formula  space group  system  method  result  expt.
TiNb2Ru4Al  R-3m, no. 166  neutral vacancy on the Ru sublattice (next to 3 Al, 4 Nb and 1 Ti), 32-atom cell, from the pure elements  SevenNet-0 (machine-learned potential)  formation enthalpy 1.60 eV  -
Sc4Pd2Ag  -  (0001) film, about 15 Å thick (on the ordered crystal's own axes), with Lu for the outermost Sc  r2SCAN meta-GGA  mean density of states in a window of roughly ±0.2 eV centred on E_F 0.788 states/eV per atom  -
galena (PbS)  Fm-3m  (110) surface, 8.3 Å film  r2SCAN meta-GGA  calculated minimum direct band gap 1.726 eV  bulk PbS (rocksalt, Fm-3m): smallest direct gap 0.41 eV (300 K, direct)
LaY4Se5  R-3m, no. 166  neutral vacancy on the Y sublattice (site 1 of 2), 30-atom cell, from the pure elements  r2SCAN meta-GGA  formation enthalpy 0.53 eV  -